DFT results

An O atom (bonded to 1 In, 1 Ga and 2 Zn; 3.31 Å from the defect) at interstitial H (charge +1; as a hydroxyl; nearest metals Ga at 2.3 Å, In at 2.6 Å, Ga at 2.6 Å, Zn at 2.7 Å and Ga at 2.9 Å) in amorphous InGaZnO4 was studied in r2SCAN meta-GGA (remark: such values missed their lab check; a learned potential made the glass), where its quadrupole coupling C_Q of ¹⁷O equals -2.29 MHz and its field-gradient asymmetry η equals 0.79.